Calculated properties

trigonal Sr$_{2}$MgZn$_{6}$ (space group P$\bar{3}$m1) / DFT (r2SCAN) / ε′(633 nm): -18 / ε″(633 nm): 13
tetragonal AgAu$_{4}$Zn$_{4}$ (space group I4/m) / DFT (r2SCAN) / ε′(633 nm): -16 / ε″(633 nm): 13
Pt4B (space group R-3m) / DFT (r2SCAN) / ε′(633 nm): -12 / ε″(633 nm): 15
orthorhombic Au$_{4}$Al (space group Cmmm) / DFT (r2SCAN) / ε′(633 nm): -18 / ε″(633 nm): 11
tetragonal Hf$_{3}$RhZn$_{2}$ (space group P4/mmm) / DFT (r2SCAN) / ε′(633 nm): -4.7 / ε″(633 nm): 26
Mg2Pt5ZnB2 (space group P4/mbm) / DFT (r2SCAN) / ε′(633 nm): -2.7 / ε″(633 nm): 18
Mg2Pd3Ga2 (space group C2/m) / DFT (r2SCAN) / ε′(633 nm): -14 / ε″(633 nm): 13
hexagonal WCoP (space group P$\bar{6}$2m) / DFT (r2SCAN) / ε′(633 nm): 5.5 / ε″(633 nm): 21